hexagonal Ti₃SiN₂ (space group P6₃/mmc), dilute Mg solute | DFT (r2SCAN) (remark: it replaces Ti; with a chemical potential of -1.54 eV for the replaced atom) | E_sol relative to the pure solute element -0.07 eV
NdNiGa2 (space group Cmmm), (100) surface, ending in NdNiGa2 over NdNiGa2 | DFT (r2SCAN) | average surface stress (f_xx + f_yy)/2 (positive in tension) 1.4 N/m
monoclinic InGa₂Te₃ (space group C2/m), N atom occupying a Te lattice site, 4i site, fractional coordinates 0.15, 0, 0.05, growth regime where this defect forms most readily | r2SCAN+rVV10 with HSE06 band edges | formation energy with the Fermi level at midgap 2.10 eV
shandite-type Ni₃Sn₂S₂ (0001) surface (space group R3̄m), terminated by S over Ni₃Sn | DFT (r2SCAN) | WF 5.26 eV
full-Heusler Ni2HfSn (space group Fm-3m), (100) surface, ending in half a plane of Ni over HfSn | DFT (r2SCAN) | average surface stress (f_xx + f_yy)/2 (positive in tension) 1.4 N/m
tetragonal AgCu₂TaSe₄ (space group P4̄2m), Mg atom occupying a Cu lattice site | DD-RSH-CAM (remark: further charges may be stable) | ε(+/0) − E_v 1.99 eV | E_c − ε(+/0) 0.82 eV
monoclinic AgSbBr₄ (space group C2/c) | r2SCAN+rVV10 | E_above_hull 15 meV atom⁻¹ | E_coh per atom 2.55 eV atom⁻¹ | volumetric mass density 5.04 g/cc | energy of formation including the spin-orbit interaction -0.564 eV atom⁻¹
gamma-tungsten trioxide | DFT (r2SCAN) | formation energy per atom -2.31 eV atom⁻¹ [expt.: formation enthalpy -843.4 kJ/mol]
monoclinic ordered Hf₀.₅Zr₀.₅O₂ (space group Pc), defect pair of a Zr-site vacancy and an O-site vacancy, long-range-ordered alloy | DFT (r2SCAN) (remark: v_Zr can rearrange into a lower defect) | binding energy E_b (energy released on pairing) for V_O (q = +2) + V_Zr (q = -4) → (V_O-V_Zr) (q = -2) 2.95 eV | binding energy E_b (energy released on pairing) for V_O (q = +1) + V_Zr (q = -4) → (V_O-V_Zr) (q = -3) 1.72 eV | binding energy E_b (energy released on pairing) for V_O (q = 0) + V_Zr (q = -4) → (V_O-V_Zr) (q = -4) 0.25 eV
tetragonal BeAl₂SiN₄ (space group I4̄2m), B atom occupying a Si lattice site | r2SCAN with HSE06 band edges | spectral width of the emission at T = 300 K (e⁻ capture, initial q = 0) 0.78 eV
monoclinic CuAlTeS (1 1 1̄) surface (space group Cc), terminated by Te over Al, Te and Al, from the bulk band edges | DFT (r2SCAN) | VBM depth below vacuum 5.31 eV
trigonal Sr₂MgH₆ (0001) surface (space group P3̄m1), terminated by Sr over 3 H, from the bulk band edges | DFT (r2SCAN) | VBM depth below vacuum 3.82 eV
αII-vanadyl phosphate, W atom occupying a vanadium lattice site | r2SCAN+rVV10 with HSE06 band edges (remark: further charges may be stable) | emission FWHM at 300 K for hole capture in charge state 0 0.65 eV
orthorhombic Sr₂MgSb₂ (space group Cmc2₁), self-trapped hole | r2SCAN+rVV10 (remark: no self-trapped carrier was found) | self-trapping energy E_ST 0.00 eV
anti-bixbyite magnesium nitride, Si atom occupying a N lattice site, site at 0 0 0, multiplicity 8, Wyckoff letter a | r2SCAN with HSE06 band edges (remark: further charges may be stable) | ε(3+/+) − E_v 1.59 eV | E_c − ε(3+/+) 1.16 eV | ε(+/0) − E_v 1.61 eV | E_c − ε(+/0) 1.15 eV | ε(0/-) − E_v 2.18 eV | E_c − ε(0/-) 0.58 eV
tetragonal CuIn₃P₂Te₂ (space group P4̄m2), Mg atom occupying a Cu lattice site | r2SCAN+rVV10 with HSE06 band edges | ε(+/0) − E_v 0.80 eV | E_c − ε(+/0) 0.01 eV
orthorhombic LiVO₂(TeO₃) (space group P2₁2₁2₁), N atom occupying an O lattice site, under growth conditions most conducive to the defect, on the 4a site at (0.18, 0.68, 0.08) | r2SCAN with HSE06 band edges | formation energy with the Fermi level at midgap 3.24 eV
1H-CaAlSi, neutral Si-site vacancy, Si-rich growth conditions | DFT (r2SCAN) | formation enthalpy 1.88 eV
hexagonal lanthanum oxide (space group P3̄m1), defect pair of a H interstitial and a La-site vacancy | hybrid DFT (HSE06) (remark: the host may rearrange around v_La–H_i(+1); the host may rearrange around v_La(0)) | binding energy E_b (energy released on pairing) for Fermi level at the host's own trapped hole's level 1.08 eV
zinc-blende GaN (space group F-43m), Si on Ga's site, in the growth that favours it most | r2SCAN with HSE06 band edges | defect formation energy at the valence band maximum (q = +1) -2.04 eV | defect formation energy at the valence band maximum (q = 0) 0.93 eV
baddeleyite-type hafnium oxide, defect pair of a Ba atom occupying a Hf lattice site and an Al atom occupying a Hf lattice site | hybrid DFT (HSE06) (remark: the host may rearrange around Al_Hf–Ba_Hf(-1)) | magnetic moment (q = -1) 0 μ_B
monoclinic CaBiCuSe₃ (1 0 1̄) surface (space group P2₁/m), terminated by Ca over Se | r2SCAN+rVV10 | outward displacement of the outermost Ca atoms relative to the slab centre -0.61 Å
BaLaCuTe3 (space group Pnma), (001) surface, ending in Ba over Te | r2SCAN+rVV10 | surface energy γ 0.56 J m-2
tetragonal Ag₂BeGeS₄ (1 1 0) surface (space group I4̄), terminated by half a layer of AgBe over S | DFT (r2SCAN) | average surface stress (f_xx + f_yy)/2 (positive in tension) -0.1 N/m
Bi2O2Te (space group I4/mmm), (001) surface, ending in half a plane of Te over Bi, from the bulk band edges | hybrid DFT (HSE06) | CBM depth below vacuum 4.70 eV
rhombohedral LiNbCl₆ (lithium hexachloroniobate) (space group R3̄), Dy atom occupying a Li lattice site, growth conditions giving the lowest defect formation energy | r2SCAN+rVV10 with HSE06 band edges (remark: further charges may be stable; The perfect crystal gains by a distortion that a defect or a carrier set off in another calculation, so it is probably unstable at 0 K, and these numbers are for the undistorted form) | defect formation energy at the valence band maximum (q = +2) -4.66 eV | defect formation energy at the valence band maximum (q = +1) -2.20 eV
CaAs2O6 (space group P-31m) | DFT (r2SCAN) | volume per atom 11.5 Å^3/atom
2H-molybdenum disulfide, Be atom occupying a Mo lattice site | hybrid DFT (HSE06) (remark: further charges may be stable) | ε(0/-) − E_v 0.40 eV | E_c − ε(0/-) 1.06 eV
monoclinic Ag₂Ti₄O₉ (space group C2/m), Al atom occupying a Ti lattice site, Wyck. 4i, x/a = 0.3, y/b = 0, z/c = 0.61 | hybrid DFT (HSE06) (remark: further charges may be stable) | ε(0/-) − E_v 0.50 eV | E_c − ε(0/-) 2.67 eV
C49 zirconium disilicide, dilute Ni solute | DFT (r2SCAN) (remark: it replaces Si) | enthalpy of solution at saturation 1.20 eV | solute-induced volume change -0.8 Å³ per solute atom
tetragonal RhSbO₄ (1 0 1) surface (space group I4₁md), terminated by half a layer of Sb over O, from the bulk band edges | hybrid DFT (HSE06) | VBM depth below vacuum 6.37 eV
AuCu3-type YPd₃ (1 0 0) surface, terminated by YPd over 2 Pd | DFT (r2SCAN) | WF 3.69 eV